First-principles data

formula	symmetry	system	expt.	method	remark	result
As2PbSi	R3m	-	-	DFT-PBEsol	-	crystallographic density Dx 5.968 g cm⁻³; mean nearest-neighbour (NN) spacing 2.533 Å; cell length a 4.434 Å; c-axis length 18.89 Å; average distance from the As site to its 4 nearest neighbors 2.656 Å
NbO5Ta	Pmn21	+1.5% equibiaxial strain in (001)	-	DFT-PBEsol	-	volume 14 Å³ per atom
MoSe4W	P-6m2	(0001) in-plane biaxial strain of +2.25%, no out-of-plane cell relaxation	-	PET-OMAD-S+D3(BJ) (machine-learned potential)	without LO-TO splitting	top zone-centre optical mode 347 cm-1
Mo3Si	Fm-3m	-	Mo3Si (Pm-3n): band gap = 0 eV (a metal, no gap)	DFT-PBEsol	-	theoretical bandgap energy 0.0 eV
AlB5GaInN8	Pm	-0.75% equibiaxial strain in (001)	-	DFT-PBEsol	-	hole effective mass mh* harmonically averaged over directions 0.973 m₀; E_strained − E_unstrained 1.153 meV/atom; average of the two in-plane principal stresses (tension taken as positive) -2.950 GPa
CoPd	P3m1	uniaxial [0001] strain of +1.2%	unstrained CoPd (Fm-3m): saturation moment per atom = 1.16 μB (extrapolated to 0 K and infinite field, magnetic induction)	DFT-PBE	-	net spin moment 1.1 μ_B/atom
Ru11Rh	Pmm2	-	-	SevenNet-l3i5 (machine-learned potential)	without LO-TO splitting	top zone-centre optical mode 236 cm-1
Cr2Mo4O17Tl	P-3m1	-	-	DFT-r2SCAN	-	net spin moment 0.1 μ_B/atom
Co2RuSi6	P-3m1	-	-	SevenNet-0 (machine-learned potential)	-	volume 14 Å³ per atom
MoS2Se2Sn	P3m1	+0.75% equibiaxial strain in (0001)	-	r²SCAN+rVV10	-	mean density of states in a window of roughly ±0.4 eV centred on EF 0.167 states/eV per atom; E_strained − E_unstrained 1.373 meV/atom; average of the two in-plane principal stresses (tension taken as positive) 1.342 GPa
L21 Co2GeNi	-	-	-	DFT-PBEsol	-	cell length a 5.605 Å; crystallographic density Dx 9.399 g cm⁻³; mean nearest-neighbour (NN) spacing 2.427 Å
Cu2MoSe6Sn	R3	in the Cu2SnMoS6 lattice	-	DFT-r2SCAN	-	mean density of states in a window of roughly ±0.2 eV centred on EF 0.368 states/eV per atom
AgCs2I6In double perovskite	-	-	-	PBE+D3	-	theoretical bandgap energy 0.0 eV
Pb2SnTiO6	P4mm	-	-	DFT-PBE	-	VRH shear modulus G 29.72 GPa; Hill-averaged Young's modulus 78.20 GPa; elastic constant C11 174.9 GPa; elastic constant C12 92.15 GPa; elastic constant C13 53.26 GPa; elastic constant C33 52.41 GPa
CdMgO4Zn2	Pm	-	-	HSE06@PBE	-	theoretical bandgap energy 2.4 eV
CoCuIn2	P-6m2	at a pressure of 12 GPa	-	DFT-PBEsol	-	net spin moment 0.1 μ_B/atom